Formula & Space group & System & Theory & Remark & Result \\
\hline
Al$_{6}$CuNiPt$_{2}$ & Cm, monoclinic & Mn at the Pt position (MnPt) (next to 8 Al, 2 Cu and 1 Pt), 1 in 6 & r2SCAN & - & density of states within about 0.4 eV of the Fermi energy 0.281 states/eV per atom \\
VZrHfSe$_{6}$ & R3, rhombohedral & - & MS-B86bl & doubtful & density of states within about 0.4 eV of the Fermi energy 0.454 states/eV per atom \\
CdK$_{2}$GeSe$_{4}$ & I-4, tetragonal & - & PET-OMat-S (machine-learned potential) & - & C$_{11}$ 45.70 GPa; C$_{12}$ 16.59 GPa; C$_{13}$ 16.54 GPa; C$_{33}$ 17.58 GPa; C$_{44}$ 9.27 GPa \\
Mn2SnF6 & P-31m & (11-20) surface, 11.1 Å film & r2SCAN & - & surface energy 0.3 J/m^2 \\